DFT results

When tungsten disilicide in I4/mmm (C11b, uniaxial tension along [001] superimposed on a constant 8 GPa hydrostatic pressure, remaining stresses relaxed, stress and strain zeroed at the hydrostatic state) is calculated with r²SCAN (remark: past the first instability in r2SCAN), the tensile stress (true) at 10% extension is 38.8 GPa, the tensile stress (true) at 12.5% extension is 42.9 GPa, the tensile stress (true) at 15% extension is 44.9 GPa, the tensile stress (true) at 17.5% extension is 45.9 GPa, the tensile stress (true) at 20% extension is 45.5 GPa and the tensile stress (true) at 22.5% extension is 44.5 GPa. When copper in Fm$\bar{3}$m (constant hydrostatic P = 8 GPa, tension ∥ [100], other σ$_{ij}$ relaxed, σ and ε referenced to the state under P alone) is calculated with RPBE, the tensile stress (true) at 1% extension is 0.85 GPa, the tensile stress (true) at 2.5% extension is 2.25 GPa, the tensile stress (true) at 5% extension is 4.88 GPa and the tensile stress (true) at 7.5% extension is 7.67 GPa.